Computed values

BEEF-vdW on rev-vdW-DF2 geometries predicts that an ordered monolayer of the carboxylic acid C12H22O2 (R-COOH → RCOO* + ½ H2, R = undec-10-enyl) on bare Co(0001) substrate (5.44 molecules per nm², 2 per cell) (remark: not checked against measurements; uncertain by about 0.2 μB) has an adsorption-induced change in the spin magnetic moment of the ferromagnetic slab of 0.0 μB per molecule.

rev-vdW-DF2 gives an ordered monolayer of the thiol C10H5F17S (R-SH → RS* + ½ H2, R = 1H,1H,2H,2H-perfluorodecyl) on bare Ni(111) (3.21 molecules per nm², 1 per cell) (remark: not checked against measurements; uncertain by about 0.2 μB) an adsorption-induced change in the spin magnetic moment of the ferromagnetic slab of -0.6 μB per molecule.